Computed values

| Formula | Case | Functional | Remark | Result |
|---|---|---|---|---|
| amorphous ternary oxide containing indium and zinc in a mole ratio of 1 to 3 | O atom (bonded to 4 Zn; 3.17 Å from the defect) at interstitial H (charge -1; as a hydroxyl; nearest metals In at 2.3 Å, Zn at 2.4 Å, Zn at 2.6 Å, In at 2.7 Å and Zn at 2.7 Å) | HSE06 on r²SCAN geometries | such values missed their lab check; a learned potential made the glass; it may ionize in a larger cell; metals trap two of the electrons, and in HSE06 such forms are almost never as stable as charge +1 | ¹⁷O quadrupole coupling constant (C_Q) -1.42 MHz |
| amorphous InGaZnO4 of low density (4.75 g/cm³) | O atom (bonded to 3 In; 3.38 Å from the defect) at an O vacancy holding one H (charge +1; as H on metal; the missing O was bonded to 2 In and 1 Ga; nearest metals Ga at 1.8 Å, In at 2.3 Å, In at 2.4 Å, Ga at 3.3 Å and Zn at 3.4 Å) | HSE06 on r²SCAN geometries | such values missed their lab check; a learned potential made the glass | ¹⁷O quadrupole coupling constant (C_Q) 5.87 MHz |
| amorphous ternary oxide containing indium and gallium in a mole ratio of 1 to 5 | O atom (bonded to 3 Ga at 1.84 to 1.97 Å), quenched, defect-free, sample ID 2 | HSE06 on r²SCAN geometries | such values missed their lab check; a learned potential made the glass | ¹⁷O quadrupole coupling constant (C_Q) 5.36 MHz |
| amorphous In-Ga-Zn oxide (In:Ga:Zn = 4:1:1) | O atom (bonded to 3 In; 1.62 Å from the defect) at an O vacancy holding two H (charge +2; as one H on metal and a hydroxyl; the missing O was bonded to 3 In and 1 Zn; nearest metals Zn at 1.9 Å, In at 2.1 Å, In at 2.2 Å, In at 2.4 Å and In at 3.6 Å) | HSE06 on r²SCAN geometries | such values missed their lab check; a learned potential made the glass | ¹⁷O quadrupole coupling constant (C_Q) 1.46 MHz |
| a-In–Ga–Zn–O with cation ratio In:Ga:Zn = 3:1:2 | O atom (bonded to 2 In and 1 Zn; 2.95 Å from the defect) at interstitial H (charge -1; as H on metal; nearest metals Zn at 1.8 Å, In at 1.9 Å, Zn at 2.5 Å, In at 2.7 Å and Ga at 3.3 Å) | HSE06 on r²SCAN geometries | such values missed their lab check; a learned potential made the glass; usually not the lowest form at this charge; includes a lasting rearrangement of the glass | ¹⁷O quadrupole coupling constant (C_Q) 5.89 MHz |
| amorphous ternary oxide containing indium and gallium in a mole ratio of 1 to 1 | O atom (bonded to 4 In; 3.24 Å from the defect) at an O vacancy holding one H (charge -1; as H on metal; the missing O was bonded to 3 In; nearest metals In at 1.6 Å, In at 2.1 Å, Ga at 3.1 Å, In at 3.5 Å and In at 3.6 Å) | HSE06 on r²SCAN geometries | such values missed their lab check; a learned potential made the glass; it may ionize in a larger cell; metals trap two of the electrons, and in HSE06 such forms are almost never as stable as charge +1 | ¹⁷O quadrupole coupling constant (C_Q) 2.38 MHz |
| a-In–Ga–Zn–O with cation ratio In:Ga:Zn = 3:1:1 | O atom (bonded to 3 In; 3.08 Å from the defect) at an O vacancy (charge +2; the missing O was bonded to 3 In; nearest metals In at 2.1 Å, In at 2.2 Å, In at 2.3 Å, In at 3.2 Å and In at 3.3 Å) | LAK on r²SCAN geometries | such values missed their lab check; a learned potential made the glass | ¹⁷O quadrupole coupling constant (C_Q) 5.77 MHz |
| amorphous ternary oxide containing indium and zinc in a mole ratio of 2 to 1 | O atom (bonded to 2 In and 2 Zn; 3.69 Å from the defect) at an O vacancy (charge +2; the missing O was bonded to 3 In and 1 Zn; nearest metals Zn at 1.9 Å, In at 2.1 Å, In at 2.4 Å, In at 2.9 Å and In at 3.3 Å) | r²SCAN | such values missed their lab check; a learned potential made the glass; includes a lasting rearrangement of the glass | ¹⁷O quadrupole coupling constant (C_Q) 1.73 MHz; electric field gradient asymmetry parameter 0.79 |
| a-In–Ga–Zn–O with cation ratio In:Ga:Zn = 2:1:1 | O atom (bonded to 3 In and 1 Ga at 1.97 to 2.29 Å), quenched, defect-free, sample ID 6 | r²SCAN | such values missed their lab check; a learned potential made the glass | ¹⁷O quadrupole coupling constant (C_Q) -1.46 MHz; electric field gradient asymmetry parameter 0.86 |
| a-In–Ga–Zn–O with cation ratio In:Ga:Zn = 1:1:2 | O atom (bonded to 3 In and 1 Zn at 1.88 to 2.48 Å), quenched, defect-free, sample ID 2 | r²SCAN with semicore states | such values missed their lab check; a learned potential made the glass | ¹⁷O quadrupole coupling constant (C_Q) 3.89 MHz |
| a-In–Ga–Zn–O with cation ratio In:Ga:Zn = 4:2:3 | O atom (bonded to 1 In, 1 Ga and 2 Zn; 2.98 Å from the defect) at interstitial H (charge -1; as H on metal; nearest metals In at 1.7 Å, In at 2.1 Å, Zn at 2.9 Å, Ga at 3.0 Å and In at 3.1 Å) | r²SCAN | such values missed their lab check; a learned potential made the glass; usually not the lowest form at this charge | ¹⁷O quadrupole coupling constant (C_Q) -2.75 MHz; electric field gradient asymmetry parameter 0.41 |
| amorphous ternary oxide containing indium and zinc in a mole ratio of 1 to 2 | O atom (bonded to 1 In and 3 Zn; 3.89 Å from the defect) at an O vacancy (charge +2; the missing O was bonded to 3 In and 2 Zn; nearest metals Zn at 2.2 Å, In at 2.4 Å, In at 2.4 Å, Zn at 2.4 Å and In at 2.6 Å) | r²SCAN | such values missed their lab check; a learned potential made the glass | ¹⁷O quadrupole coupling constant (C_Q) -3.03 MHz; electric field gradient asymmetry parameter 0.09 |
| amorphous Ga2O3 | O atom (bonded to 3 Ga; 2.56 Å from the defect) at an O vacancy (charge 0; the missing O was bonded to 3 Ga; nearest metals Ga at 1.5 Å, Ga at 1.7 Å, Ga at 2.0 Å, Ga at 2.8 Å and Ga at 3.1 Å) | r²SCAN | such values missed their lab check; a learned potential made the glass | ¹⁷O quadrupole coupling constant (C_Q) 6.79 MHz; electric field gradient asymmetry parameter 0.25 |
| amorphous ternary oxide containing gallium and zinc in a mole ratio of 1 to 1 | O atom (bonded to 1 Ga and 2 Zn; 3.19 Å from the defect) at interstitial H (charge +1; as a hydroxyl; nearest metals Zn at 2.4 Å, Zn at 2.4 Å, Zn at 2.5 Å, Ga at 2.6 Å and Ga at 2.7 Å) | r²SCAN | such values missed their lab check; a learned potential made the glass; includes a lasting rearrangement of the glass | ¹⁷O quadrupole coupling constant (C_Q) 5.62 MHz; electric field gradient asymmetry parameter 0.21 |
| amorphous In-Ga-Zn oxide (In:Ga:Zn = 2:1:2) | O atom (bonded to 1 In, 2 Ga and 1 Zn; 3.36 Å from the defect) at interstitial H (charge -1; as a hydroxyl; nearest metals Zn at 2.5 Å, In at 2.7 Å, Ga at 2.7 Å, Ga at 2.9 Å and Ga at 3.0 Å) | HSE06 on r²SCAN geometries | such values missed their lab check; a learned potential made the glass; it may ionize in a larger cell; metals trap two of the electrons, and in HSE06 such forms are almost never as stable as charge +1; includes a lasting rearrangement of the glass | ¹⁷O quadrupole coupling constant (C_Q) 5.34 MHz |
| amorphous ternary oxide containing gallium and zinc in a mole ratio of 1 to 2 | O atom (bonded to 1 Ga and 3 Zn at 1.86 to 2.20 Å), quenched, defect-free, sample ID 2 | r²SCAN with semicore states | such values missed their lab check; a learned potential made the glass | ¹⁷O quadrupole coupling constant (C_Q) -2.54 MHz |